Calculated properties

a-Al$_{2}$O$_{3}$ (7.2 OH/nm²), WOCl4 adsorbed on a full inhibitor layer of (dimethylamino)trimethylsilane (bound by SiMe3(NMe2) + H* → SiC3H9* + C2H7N; 2.7 per nm²), cell footprint 1.11 nm² by r2SCAN+rVV10 (remark: one patch of a glass that a learned potential made; the slab has a lower form) -> shortest Cl–H distance between the molecule and the surface (Cl in the molecule, H in the surface) 2.33 Å, elevation of the precursor's W above the highest non-hydrogen atom of the undisturbed layer 0.3 Å, Bader charge of the adsorbate -0.03 e